compound, space group, case, theory, remark, result
the aqueous cleavage of the Ge-H bond of GeH2(GeH3)-H (a cluster model of germanium) by OH⁻ with N(CH3)4⁺, -, "3 further explicit waters, etchant at 1 mol/L, its parts already together, an alternative to the lowest path found, direct path with no adduct", ωB97M-V/SMD//B3LYP-D4, this method missed its lab check; ωB97M-V's barriers for Ge and SiGe are far above those from measured etch rates, "overall free-energy barrier ΔG‡ (25 °C, largest climb from the reactants or any earlier minimum) 126.0 kJ mol⁻¹"
short-circuited metal-ferroelectric-metal capacitor with (001)-oriented Pca21 Hf0.5Zr0.5O2 and RuAl(110) electrodes, -, "8 cation planes thick, ordered alloy, CsCl-type RuAl strained to fit the film, abrupt single-domain model, polarization counted from cubic fluorite, with 1/2 H added for each outermost cation at its top interface, polarized toward the top interface, at the interface that the polarization points toward", r2SCAN+rVV10, not checked against measurements, maximum vertical offset Δz of the film's O from its outermost cations (positive toward the electrode) 0.76 Å
zinc-blende SiGe, -, "Cu-for-Si substitution, ordered alloy, total magnetic moment 1 μB for q = -2 and 0 μB for q = -3", r2SCAN, "one charge would lose its carrier to a band; such barriers missed their lab check, and real ones can be far lower", "activation barrier for capture of an electron at charge -2, Marcus model 0.09 eV; Marcus barrier for hole capture in charge state -3 2.02 eV"
P segregated to the coincidence interface between Cu(111) and C-terminated 3C-SiC(-1-1-1), -, "solute coverage 1 atom per 0.72 nm², 13:9 coincidence cell, 13.9° rotation, SiC strained -1.4% and -1.4%", RPBE, "the same calculation in r2SCAN missed its lab check; an idealized interface, with no sites tried inside the SiC", "solute-induced change in the work of separation per solute atom in the Rice-Wang model, solute on the Cu side after fracture (negative = embrittling) -0.03 eV"
amorphous In-Ga-Zn oxide (In:Ga:Zn = 3:2:1), -, "O atom (bonded to 2 In and 2 Ga; 2.51 Å from the defect) at an O vacancy holding one H (charge -1; as H on metal; the missing O was bonded to 2 In and 2 Ga; nearest metals Ga at 1.7 Å, Ga at 1.9 Å, In at 2.9 Å, In at 3.4 Å and In at 3.4 Å)", HSE06 on r2SCAN geometries, "such values missed their lab check; a learned potential made the glass; it may ionize in a larger cell; metals trap two of the electrons, and in HSE06 such forms are almost never as stable as charge +1; includes a lasting rearrangement of the glass", ¹⁷O QCC (C_Q) 3.47 MHz
aqueous [Fe(C9H6NO)(H2O)4]²⁺ ion, -, "octahedral, sextet, ligand bound by 1 phenolic O and 1 ring N; ligand, in any protonation state: 8-hydroxyquinolinate", ωB97M-V/SMD//B3LYP-D4 with no outer waters, "a ligand is largely a radical, so the oxidation state is only formal", "HOMO energy -8.388 eV; LUMO energy level (E_LUMO, potentially a diffuse state) -2.640 eV; continuum solvation energy -773.6 kJ mol⁻¹; electric dipole moment μ (centre-of-mass origin) 13.20 D"
W(110)/a-SiO2/W(110) MIM structure with 1.8 added oxygen atoms per nm², -, added O atom (bonded to 6 W at 1.96 to 2.68 Å; 3.6 Å into the electrode from the electrode's outer plane) at interstitial O (3.6 Å into the electrode from the electrode's outer plane) in a stack, LAK ΔSCF on r2SCAN geometries, "atoms' shifts narrowly missed their lab check; one small model of the interface; the stack has a lower, rebuilt form; the shift's zero is unsure by a few tenths of an eV; includes this model's interface dipole", O 1s core-level shift relative to the mean binding energy 3 to 5.5 Å from the metal in defect-free amorphous SiO2 -0.82 eV
monoclinic zirconia, P21/c, "Cl-Y pair (Cl_O–Y_Zr), most stable geometry for each charge state", HSE06, "the supercell may bias an open shell's anisotropy; unreliable, as a carrier is only weakly bound; not checked against measurements", "∂E^f/∂ε_biax, (001) plane, tensile ε > 0, q = -1, EF = VBM -392 meV/%; strain sensitivity of the charged-state formation energy at the VBM, q = -1, uniaxial tensile stress along [100], signed per unit tensile strain -88 meV/%"
Al(111) with no preadsorbed species, -, "band of the Al-F stretch of F bonded to Al and Mo (the lower in wavenumber of 2 such; 3 modes per cell) at the reacting site after the step MoF6 → MoF5* + F*, slab model with a cell area of 1.1 nm²", r2SCAN+rVV10, such values missed their lab check in r2SCAN+rVV10; the product may have lower forms, harmonic band position averaged over modes with intensities as weights 510 cm^-1
body-centered cubic niobium, -, Y substitutional, PBEsol, this method makes the host too soft in shear; this method missed its lab check, "strain derivative of the formation energy under tensile biaxial strain in the (110) plane -47 meV/%; slope of defect formation energy vs. axial tensile strain, uniaxial stress in the [100] direction -29 meV/%"
β-gallium oxide, -, "Fe-Si pair (Fe_Ga–Si_Ga), charge state +1, total spin 5/2, on two Ga sites coordinated by 4 and 6 O atoms at average distances of 1.84 and 2.00 Å respectively, approximate point group Cs", r2SCAN on HSE06 geometries, -, total net spin on iron atoms 4.20 electrons; total net spin on gallium atoms 0.04 electrons; total net spin on oxygen atoms 0.75 electrons; total net spin on silicon atoms 0.00 electrons
Ta, Im-3m, "Nb on Ta's site at the 1/2⟨111⟩ 71° mixed dislocation, Burgers vector 1/2⟨111⟩, line along ⟨111⟩, glide plane (110), one defect per 8.5 Å of line", PBEsol, the same calculation in r2SCAN missed its lab check, binding energy to the dislocation (positive = attractive) 0.05 eV
"alpha-cristobalite SiO2 (101) surface, single silanol coverage 4.9 /nm²", -, "reaction O-Ni(C5H5)* + N2H4 → O-Ni(NHNH2)* + CpH (co-reactant's ligand exchange; following O-H* + NiCp2 → O-Ni(C5H5)* + CpH; the grafted Ni is bonded to one O of the surface), 1.63 nm² simulation cell", ωB97M-V//r2SCAN+rVV10, r2SCAN+rVV10 missed its lab check on barriers, Ea (relative to the adsorbed state) 1.90 eV; ΔETS with reactants at infinite separation as reference 0.68 eV; ΔE‡_rev (adsorbed products) 0.10 eV; overall energy barrier including desorption (largest rise from any state to a later one) 1.90 eV
hydroxylated wz-ZnO(0001) (5.6 μ-OH nm⁻²), -, "C atom (in C2H5; bonded to 3 H and C) of reacted GaEt3 (split into C4H10Ga (on O) and C2H5 (on Zn)), adsorbed at a surface density of 0.92 × 10¹⁴ per cm²", PBEsol ΔSCF on r2SCAN+rVV10 geometries, not checked against measurements; the slab has an unscreened polarization field; other products may be lower, BE(C 1s) − BE(C 1s of C bonded to 3 H and C in gaseous GaEt3) -2.72 eV
bare (100)-oriented copper surface, -, "Si atom (bonded to 3 C and Cl) of intact adsorbed SiMe3Cl, adsorbed at a surface density of 0.99 × 10¹⁴ per cm²", r2SCAN on r2SCAN+rVV10 geometries, -, ground-state q_Bader(Si) 2.80 e
the reaction Ru(cymene)(chd)* → Ru(cyclo[CH2CHCHCHCHCH])(cymene)* + H* on Ru(10-11), -, "chd: 1,3-cyclohexadiene, cymene: p-cymene", harmonic transition-state theory on RPBE//rev-vdW-DF2, "an adsorbate's ring lies on the surface, and has nearly left its metal; a lower path, on which other bonds change too, may exist", "log10 of the reverse rate constant in s⁻¹ at 300 °C, per site at unit coverages -8.4"